r2SCAN with hybrid band edges gives the a-Ti0.9Zr0.1O2–gallium antimonide interface (remark: a learned potential made the glass; this method failed its lab check) an electron tunneling barrier of 0.649 eV. r2SCAN meta-GGA gives Y2Pt5Cu2Au (P4/mbm, No. 127) a main component V_zz of the EFG tensor at Au of -12.3 ×10²¹ V/m², an Au-site field-gradient asymmetry parameter of 0.00, an absolute value of eQV_zz/h at the gold nucleus of 163 MHz and a highest nuclear quadrupole resonance frequency of gold of 81.6 MHz.